Within r2SCAN on HSE06 geometries, Ni on B's site in BN [F-43m] (charge +1, spin 1, about Cs symmetry, nucleus: B with 4 N at 1.55 to 1.56 Å, 2.63 Å from the atom with the most spin, mean of 3 alike) (remark: in a test radical the isotropic part was over 25% off the all-electron value) is found to have an isotropic hyperfine parameter a for ¹¹B of 2.19 MHz and an axial part b of the boron-11 hyperfine tensor (where A∥ = a + 2b) of 0.98 MHz.